Calculated properties

Crystal, Space group, Functional, Volumetric mass density [g/cm^3], Mean distance to the closest neighbouring atom [Å], Unit-cell edge length a [Å], b lattice parameter [Å], c [Å], Average bond length from Hf to its 7 closest atoms [Å]
Hf3 O8 Zr1, "P1, No. 1", PBEsol, 9.518, 2.057, 5.012, 5.034, 5.218, 2.134